First-principles data

Pb2SeTe(110) surface (P2/m, No. 10), 3.8 Å thick film / WC / electron affinity: 3.68 eV
Nb2Te3(010) surface (C2/m, No. 12), 3.6 Å thick film / HSE06 / electron affinity: 4.41 eV
Sc2GeTe4 (P-1), (001) surface, 12.8 Å film / PBEsol / electron affinity: 4.77 eV
LuYO4 (Cm), (010) surface, 5.4 Å film / HSE06 / electron affinity: 1.27 eV